First-principles data

| Formula | Space group | System | Method | Remark | Result |
|---|---|---|---|---|---|
| In4AlAs2Sb3 | Imm2 | - | r2SCAN meta-GGA | - | a-axis lattice constant 4.447 Å; b-axis length 4.466 Å; cell parameter along the c axis 31.40 Å; ρ 5.334 g/cm^3; mean distance to the closest neighbouring atom 2.702 Å; minimum interatomic distance 2.554 Å |
| Ca2Pt3PdSi4 | C222 | neutral Pt vacancy (5-fold site), 30-atom cell | r2SCAN+SOC | - | near-Fermi-level density of states (DOS, window half-width ≈ 0.4 eV) 0.411 states/eV per atom |
| Ba₆Ag₅Ga | C2/m, #12 | point defect In_Ag (site 3 of 3), 1/10 substitution | r2SCAN+SOC | - | near-Fermi-level density of states (DOS, window half-width ≈ 0.4 eV) 0.738 states/eV per atom |
| Ti4InN2S | P-6m2 | - | DFT (PBEsol) | - | near-Fermi-level density of states (DOS, window half-width ≈ 0.4 eV) 0.482 states/eV per atom |
| YRhAu₂ | I4̄m2, #119 | (100) face, film thickness 12.5 Å | r2SCAN+SOC | - | work function 3.83 eV |
| Pb₄O₂SBr₂ | C2/m, #12 | two-dimensional crystal, 2-layer | HSE06 hybrid DFT | - | calculated minimum vertical band gap 2.737 eV; harmonic mean of the directional hole effective masses 0.997 m₀ |
| Au4Ag3In2 | - | (001) film, about 8 Å thick (on the ordered crystal's own axes), with Cu for the outermost Ag | r2SCAN meta-GGA | doubtful | work function 4.20 eV |
| Mg2PtAg3O6 | - | (010) film, about 14 Å thick ({11-20} on the underlying hexagonal axes), with Sr for the outermost Mg | HSE06 hybrid DFT | - | calculated bandgap 0.00 eV |